Computed values

## KY2NbO6 (C2/m)
r2SCAN results
lattice constant a: 12.26 Å
lattice constant b: 5.558 Å
lattice constant c: 8.496 Å
density: 4.837 g/cm³
mean distance to the nearest neighbour: 2.080 Å
β of the conventional cell: 105.6 °